MgCN2 in R-3m by optB88-vdW → lowest ω_opt(Γ) (< 0 if imaginary) 255.2 cm⁻¹